DFT results

InAl3P4 (P-43m), W on In's site, an ordered alloy by r2SCAN => distance from the W atom to its nearest neighbour, P (charge +2) 2.36 Å, displacement of the W atom from the lattice site (charge +2) 0.01 Å, distance from the W atom to its nearest neighbour, P (charge +1) 2.39 Å, displacement of the W atom from the lattice site (charge +1) 0.01 Å, distance from the W atom to its nearest neighbour, P (charge -1) 2.37 Å, displacement of the W atom from the lattice site (charge -1) 0.00 Å